Computed values

r²SCAN run on Sc₂MoO₅ (space group P2₁/c) finished: density = 4.87 g/cm³, energy above the lowest-energy combination of other phases = 50 meV/atom, atomization energy per atom = 6.64 eV/atom, electronic DOS g(E_F) = 0.07 per eV per atom
r²SCAN run on Cu₃MoO₃ (space group C2/m) finished: net magnetic moment μ = 0.00 μ_B/atom
r²SCAN+rVV10 run on SbAsSe₃(101̄2) (space group P3₁) finished: γ_surf = 0.34 J m⁻²
r²SCAN run on FeB (space group Cmcm), (010) surface finished: γ_surf = 2.42 J m⁻²